molybdenum diphosphide (MoP2) in Cmc2_1, molybdenum-site platinum, 1/12 substitution | PBEsol | energy of substitution: 2.22 eV
La2MnIr3 in R-3m, Pt substituting for Ir, 1 in 12 | HSE06 (remark: doubtful: it includes the strain energy of another functional's geometry) | energy of substitution: -0.75 eV
indium(I) sulfide (In2S) in R-3m, indium-site lead (3-fold site), 1/16 substitution | PBEsol | energy of substitution: 0.40 eV
BaSn2Ge2 in I4/mmm, barium-site strontium, 1/5 substitution | r²SCAN | energy of substitution: 0.55 eV
Ca2Pd4AlGe3 in P-4m2, aluminum-site lead, 1/4 substitution | HSE06 | energy of substitution: 1.13 eV
LiNbO3-type ZnTiO3 in R3c, Fe substituting for Ti, 1 in 8 | r²SCAN-L (remark: doubtful: it includes the strain energy of another functional's geometry) | energy of substitution: 6.44 eV
Sn3Si5Ge8 in R3m, Sb substituting for Ge (site 5 of 8), 1 in 24 | r²SCAN+SOC (remark: doubtful: it includes the strain energy of another functional's geometry) | energy of substitution: 0.82 eV
ZnInAlTe4 in I-4, Zr substituting for In, 1 in 5 | GAM (remark: doubtful: it includes the strain energy of another functional's geometry) | energy of substitution: 0.80 eV
FeCo3PtNi3 in R-3m, iron-site manganese, 1/4 substitution | MACE-MPA-0 (machine-learned potential) | energy of substitution: -0.13 eV
ScSbO4 in I4_1md, antimony-site germanium, 1/4 substitution | AM05 (remark: doubtful: it includes the strain energy of another functional's geometry) | energy of substitution: 1.60 eV
SiSe2 in P21/c, Bi substituting for Si (site 1 of 2), 1 in 8 | LDA (remark: doubtful: it includes the strain energy of another functional's geometry) | energy of substitution: 1.39 eV
Ca2GaAl2 in C2/m, gallium-site lithium, 1/6 substitution | r²SCAN+rVV10 | energy of substitution: 1.35 eV